Task: estimate the DFT (r2SCAN) result for a neutral missing boron atom (site 3 of 3) in Ga3Al2B3P8 (space group P222) (supercell size: 32 atoms, reference: pure elements).
Answer: energy of formation 3.3 eV